Calculations on Bi2ScSeS3Cl (Cm) (-0.75% equibiaxial strain in (001)) with MS0 (remark: doubtful: a label or description may not fit the structure that was computed) yield a computed VBM–CBM gap of 2.1 eV.
With rSCAN, we obtain for InIr7 (Fm-3m) a computed VBM–CBM gap of 0.0 eV.
Calculations on CH3Cl3Sn (Pnma) (at 4 GPa) with HSE06+D3(BJ) yield a computed VBM–CBM gap of 4.9 eV.
Calculations on CuPd3Pt2 (P4/mmm) (uniaxial [100] strain of +1.6%, laterally clamped) with DFT-PBEsol yield a computed VBM–CBM gap of 0.0 eV.
Calculations on AlBN2 (P-4m2) (+1.5% biaxial strain in the (110) plane) with HSE06@PBE yield a computed VBM–CBM gap of 3.8 eV.
Calculations on Nb2VN3 (R32) with optB88-vdW yield a computed VBM–CBM gap of 0.0 eV.
Calculations on Ga4Zn2ZrHf (I4/mmm) (+0.5% equibiaxial strain in (110)) with DFT (r2SCAN) yield a computed VBM–CBM gap of 0.0 eV.
Calculations on Al2Ba2O5 (P4/mmm) (20 GPa) with PBE0 yield a computed VBM–CBM gap of 3.3 eV.
With optB88-vdW, we obtain for Ru3MoNbV (P4mm) a computed VBM–CBM gap of 0.0 eV.
Calculations on Sn2In3PtSr3 (P-62m) (uniaxial strain ∥ [0001]: -0.5%) with revTPSS yield a computed VBM–CBM gap of 0.0 eV.
With GW (G0W0 from PBEsol), we obtain for 4H-GeC (uniaxial strain ∥ [0001]: -1.5%) a computed VBM–CBM gap of 2.8 eV.
Calculations on Co2CrGe (Fm-3m) (-4.5% equibiaxial strain in (110)) with DFT (LDA) yield a computed VBM–CBM gap of 0.0 eV.